Computed values

ordered W$_{0.75}$Mo$_{0.25}$SSe$_{0.5}$Te$_{0.5}$ in P3m1, As atom occupying a S lattice site (site 4 of 4), substitution level 1/16; r2SCAN+D3(BJ); ΔE$_{sub}$ 1.69 eV
Ag1 Cu1 Hf1 In1(110) slab in F$\bar{4}$3m, thickness t = 6.9 Å; HSE06 (remark: doubtful: it includes the strain energy of another functional's geometry); E$_{surf}$ 1.34 J/m²
Ag2In3 in C2/m, (110) surface, 9.0 Å film; PBEsol; E$_{surf}$ 0.56 J/m²
Ba1 Cu4 P2(10$\bar{1}$1) slab in R$\bar{3}$m, thickness t = 6.9 Å; r2SCAN (remark: doubtful: the cells may differ in a second way, such as a distortion that only some of them made, so their differences needn't come from the stated change); E$_{surf}$ 0.81 J/m²
Cd1 Cu2 S3 Se1 Si1(010) slab in Cm, thickness t = 3.9 Å; r2SCAN+D3(BJ)-ATM; ionization potential 5.81 eV
ordered ZrTiGe$_{0.5}$Si$_{0.5}$ in P4mm, neutral Si-on-Ge antisite defect, vs. pure elements, 24 atoms/cell; r2SCAN; defect formation enthalpy ΔH$_{f}$ -0.01 eV
NaO in Immm, (010) surface, 14.5 Å film; CHGNet 0.3.0 (machine-learned potential); E$_{surf}$ 0.33 J/m²
La1 P2 Pd1 Rh1, (100) slab, slab thickness of about 8 Å, indexed in the ordered cell, La atoms nearest the surface replaced with Y; WC; WF 4.30 eV
Mg1 O2 in Pa$\bar{3}$, Ir atom occupying a Mg lattice site, substitution level 1/8; vdW-DF-cx; net μ$_{spin}$ per cell 1 μB; largest on-site spin moment 0.093 μB
D019 Mn$_{3}$Ga, Fe atom occupying a Ga lattice site, substitution level 1/6; r2SCAN (remark: not the ground state); electronic density of states near the Fermi level (within about 0.4 eV) 0.662 states/eV per atom; spin polarization P close to the Fermi level -45.35 %; net μ$_{spin}$ per cell 68.74 μB; largest on-site spin moment 3.786 μB
In3 Te1(11$\bar{2}$0) slab in R$\bar{3}$m, thickness t = 4.1 Å; LDA (remark: doubtful); electronic density of states near the Fermi level (within about 0.2 eV) 0.367 states/eV per atom
gamma-GaSe, Mo atom occupying a Se lattice site (site 2 of 2), substitution level 1/14; rVV10 (remark: doubtful: the moment doesn't fit the electron count, so bands are partly filled on this k-mesh); net μ$_{spin}$ per cell 2.294 μB; largest on-site spin moment 1.914 μB